Simulation summary

r2SCAN+rVV10 predicts that a bilayer of GaSe-type Ga2SeTe (Se-Ga-Ga-Te from the bottom) in AbbA CbbC stacking (sites lettered from the bottom, anions in capitals) has a van der Waals gap (distance between facing atomic planes) of 3.401 angstrom, an interlayer C-mode frequency (rigid-layer approximation) of 12.5 cm^-1 and a rigid-layer breathing mode frequency of 21.6 cm^-1.

rev-vdW-DF2 gives B* on Ir(111) with 21.3 pre-adsorbed B* per nm² (1.03 nm² cell) (remark: the search may have missed a lower arrangement of the layer) a shortest B_ads–B_surf distance of 1.62 angstrom and a minimum bond length from adsorbed-species boron to surface iridium of 2.28 angstrom.

r²SCAN gives O on C's site next to P on Si's site in 3C-SiC in F-43m (3C polytype, charge +1, C3v symmetry) an interatomic distance d_O–Si from the defect O, averaged over 3 adjacent Si atoms of 1.812 angstrom, an interatomic distance d_P–C from the defect P, averaged over 3 adjacent C atoms of 1.844 angstrom and a net μ_spin of 0 Bohr magnetons.

r2SCAN+rVV10 on rescaled rev-vdW-DF2 geometries predicts that atomic oxygen occupying a subsurface interstice of silicon/titanium-terminated TiSi(210) (axes b < c < a, the most weakly bound atom of an adsorbed layer of 10.3 O atoms/nm² (10 per cell), with the others left on the surface, most stable site 2.15 to 4.3 Å deep) (remark: the same calculation in rev-vdW-DF2 missed its lab check on pure metals) has an E_rel with respect to O_ads of 2.19 eV.